TiPdNi4 (F-43m), +2.4% uniaxial strain along [001] by revTPSS → mean density of states in a window of roughly ±0.2 eV centred on E<sub>F</sub> 1.037 states/eV per atom
intermetallic La<sub>2</sub>Pd<sub>4</sub>Pt<sub>2</sub>Al (C2/m), under uniaxial strain of +3.6% in the [001] direction by HSE → mean density of states in a window of roughly ±0.2 eV centred on E<sub>F</sub> 0.293 states/eV per atom
HfTi3Si4 (Pmmm), -3% uniaxial strain along [100] by vdW-DF-cx → mean density of states in a window of roughly ±0.2 eV centred on E<sub>F</sub> 0.583 states/eV per atom
BAl<sub>3</sub>N<sub>3</sub>Sb (P3m1) by DFT-LDA → mean density of states in a window of roughly ±0.2 eV centred on E<sub>F</sub> 0.200 states/eV per atom
intermetallic ScAu<sub>4</sub>Sn (F-43m) by revTPSS → mean density of states in a window of roughly ±0.2 eV centred on E<sub>F</sub> 0.508 states/eV per atom
FeRh2Ge (Fm-3m), on the lattice of FeCo2Ge by EV93 → mean density of states in a window of roughly ±0.2 eV centred on E<sub>F</sub> 1.090 states/eV per atom, avg. Fermi velocity v<sub>F</sub> 2.192 10⁵ m/s, spin polarisation of the electronic states near the Fermi level -80.87 %, largest single-site spin moment (m<sub>max</sub>) 2.822 Bohr magnetons
intermetallic Ru<sub>2</sub>PtPdNi<sub>4</sub> (Pmm2), -2% (010) biaxial strain by r²SCAN → mean density of states in a window of roughly ±0.2 eV centred on E<sub>F</sub> 1.587 states/eV per atom, E(ε) − E(0) 9.626 meV atom⁻¹, average in-plane stress (σ<sub>xx</sub> + σ<sub>yy</sub>)/2 (tensile > 0) -6.485 GPa
intermetallic NbRu<sub>2</sub>In (Fm-3m) by vdW-DF-cx → mean density of states in a window of roughly ±0.2 eV centred on E<sub>F</sub> 0.112 states/eV per atom, polycrystalline shear modulus in the Voigt-Reuss-Hill approximation 105.5 GPa, Young's modulus (Voigt–Reuss–Hill average) 274.5 GPa, C<sub>11</sub> 357.9 GPa, C<sub>12</sub> 165.3 GPa, C<sub>44</sub> 112.2 GPa
titanium chromium aluminum nitride Ti<sub>4</sub>CrAlN<sub>2</sub> (P-6m2) by PBEsol+SOC → mean density of states in a window of roughly ±0.2 eV centred on E<sub>F</sub> 0.680 states/eV per atom, largest single-site spin moment (m<sub>max</sub>) 2.182 Bohr magnetons, maximum absolute site-resolved orbital moment m<sub>orb</sub> 0.016 Bohr magnetons
Ir2Si (I4/mmm), on the lattice of Pt2Si by AM05 → mean density of states in a window of roughly ±0.2 eV centred on E<sub>F</sub> 0.848 states/eV per atom, avg. Fermi velocity v<sub>F</sub> 6.343 10⁵ m/s
intermetallic AgCu<sub>3</sub>Au<sub>3</sub>In (P-6m2), under an applied pressure of 9 GPa by LDA (VWN) → mean density of states in a window of roughly ±0.2 eV centred on E<sub>F</sub> 0.233 states/eV per atom
intermetallic HfCo<sub>5</sub> (F-43m) by AM05+SOC → mean density of states in a window of roughly ±0.2 eV centred on E<sub>F</sub> 1.352 states/eV per atom, largest single-site spin moment (m<sub>max</sub>) 1.653 Bohr magnetons, maximum absolute site-resolved orbital moment m<sub>orb</sub> 0.103 Bohr magnetons